Computed values

- organosilicate glass (SiCOH) with one methyl group to each Si (modelled as Si22C22O33H66), reaction Si-O + H2O → Si-OH + H-O of one molecule with one Si-O bond, at one 1.63 Å bond picked as typical, with the attacked Si bonded to 3 O and 1 C, and the leaving O to 2 Si at an angle of 130° to the bond: r2SCAN on r2SCAN+rVV10 geometries (remark: not checked against measurements; the glass is a bond-switching model) energy of the molecule beside the bond before it reacts (relative to the free gas and the empty glass) -0.29 eV
- fluorinated silicate glass (SiOF) containing 7 at.% F (Si36F8O68 cell), reaction Si-F + HBr → Si-Br + HF of one molecule with one Si-F bond, at one typical bond of length 1.58 Å, where the Si under attack is bound to F at 1.58 Å and three O at 1.60, 1.60 and 1.63 Å, and the departing F to 1 Si: rev-vdW-DF2 on r2SCAN+rVV10 geometries (remark: not checked against measurements; the glass is a bond-switching model) energy of the molecule beside the bond before it reacts (relative to the free gas and the empty glass) -0.08 eV
- Y2Si2O7 in the amorphous state, reaction Si-O + H2O → Si-OH + H-O of one molecule with one Si-O bond, attack on Si with 4 O ligands, at one bond of length 1.57 Å selected for a low TS, leaving O attached to 1 Si and 1 Y at 139° relative to the bond: PBE0-D3(BJ) on r2SCAN+rVV10 geometries (remark: not checked against measurements; a learned potential made the glass; other bonds change too; the search is unsure in glasses with a metal; includes a lasting rearrangement of the glass) energy of the molecule beside the bond before it reacts (relative to the free gas and the empty glass) -1.04 eV
- TiO2 in the amorphous state, reaction Ti-O + H2O → Ti-OH + H-O of one molecule with one Ti-O bond, scission of a representative 1.92 Å bond, with 6 O around the attacked titanium and 3 Ti around the leaving oxygen, whose other bonds lie 97° and 155° from it: PBE0-D3(BJ) on r2SCAN+rVV10 geometries (remark: not checked against measurements; a learned potential made the glass; other bonds change too; the search is unsure in glasses with a metal) energy of the molecule beside the bond before it reacts (relative to the free gas and the empty glass) 0.47 eV
- organosilicate glass (SiCOH) with CH2 as a quarter of its bridges (modelled as Si32C16O48H32), reaction Si-C + HF → Si-F + H-C of one molecule with one Si-C bond, at one 1.85 Å bond picked as typical, with the attacked Si bonded to 2 O and 2 C, and the leaving C to 2 H and 2 Si at angles of 105°, 109° and 118° to the bond: rev-vdW-DF2 on r2SCAN+rVV10 geometries (remark: not checked against measurements; the glass is a bond-switching model) energy of the molecule beside the bond before it reacts (relative to the free gas and the empty glass) -0.49 eV
- Ga2O3 in the amorphous state, reaction Ga-O + H2O → Ga-OH + H-O of one molecule with one Ga-O bond, scission of a representative 1.82 Å bond, with 4 O around the attacked gallium and 3 Ga around the leaving oxygen, whose other bonds lie 119° and 133° from it: PBE0-D3(BJ) on r2SCAN+rVV10 geometries (remark: not checked against measurements; a learned potential made the glass; other bonds change too; the search is unsure in glasses with a metal) energy of the molecule beside the bond before it reacts (relative to the free gas and the empty glass) -0.73 eV
- Nb2O5 in the amorphous state, reaction Nb-O + H2O → Nb-OH + H-O of one molecule with one Nb-O bond, at a typical Nb–O–Nb linkage of 151°, breaking bond 1.91 Å, target Nb bonded to 5 O, leaving O to 2 Nb: rev-vdW-DF2 on r2SCAN+rVV10 geometries (remark: not checked against measurements; a learned potential made the glass; other bonds change too; the search is unsure in glasses with a metal) energy of the molecule beside the bond before it reacts (relative to the free gas and the empty glass) -0.97 eV
- amorphous SiO2, reaction Si-O + H2O → Si-OH + H-O of one molecule with one Si-O bond, at one 1.61 Å bond picked for a low transition state, with the attacked Si bonded to 4 O, and the leaving O to 2 Si at an angle of 132° to the bond: r2SCAN+rVV10 (remark: not checked against measurements; a learned potential made the glass) energy of the molecule beside the bond before it reacts (relative to the free gas and the empty glass) -0.44 eV
- Ta2O5 in the amorphous state, reaction Ta-O + H2O → Ta-OH + H-O of one molecule with one Ta-O bond, scissile bond of 1.92 Å chosen to give a low-energy product, attacked Ta center 6-fold coordinated by O, departing O 2-fold by Ta with a bond angle of 143°: r2SCAN on r2SCAN+rVV10 geometries (remark: not checked against measurements; a learned potential made the glass; other bonds change too; the search is unsure in glasses with a metal) energy of the molecule beside the bond before it reacts (relative to the free gas and the empty glass) -0.69 eV
- Si27C18O45H54 model of porous organosilicate glass (SiCOH) with two methyls for every three silicon atoms, reaction Si-O + NH3 → Si-NH2 + H-O of one molecule with one Si-O bond, single typical site: bond length 1.62 Å, Si under attack with 3 O and 1 C neighbors, departing O with 2 Si neighbors and a bond angle of 141°: PBE0-D3(BJ) on r2SCAN+rVV10 geometries (remark: not checked against measurements; the glass is a bond-switching model) energy of the molecule beside the bond before it reacts (relative to the free gas and the empty glass) -0.29 eV
- hydrogenated amorphous silicon carbonitride (a-SiCN:H, 39 at.% H, Si36N22C28H54 cell), reaction Si-CH3 + HF → Si-F + CH4 of one molecule with one Si-CH3 bond, one bond chosen for a low TS, 1.86 Å long, coordination 2 N + 2 C at the attacked Si and 3 H + 1 Si at the leaving C, angles to the bond at that C 110°, 111°, 112°: r2SCAN+rVV10 (remark: not checked against measurements; the glass is a bond-switching model) energy of the molecule beside the bond before it reacts (relative to the free gas and the empty glass) -0.33 eV
- hydrogenated amorphous SiC with 42 atomic percent hydrogen (simulated as Si40C44H60), reaction Si-CH3 + HCl → Si-Cl + CH4 of one molecule with one Si-CH3 bond, one representative site: d(Si–C) = 1.89 Å, attacked Si neighbors 4 C, leaving C neighbors 3 H + 1 Si, ∠Si–C–X = 111°, 111°, 112° from this bond: rev-vdW-DF2 on r2SCAN+rVV10 geometries (remark: not checked against measurements; the glass is a bond-switching model) energy of the molecule beside the bond before it reacts (relative to the free gas and the empty glass) 0.77 eV